According to PBEsol, amorphous TaC (melt-quenched) (remark: some light atoms bonded to each other; a learned potential made the glass) has a typical C–C nearest-neighbor distance of 2.59 Å, a C-to-closest-Ta separation (typ.) of 2.12 Å and a typical Ta–Ta nearest-neighbor distance of 2.87 Å.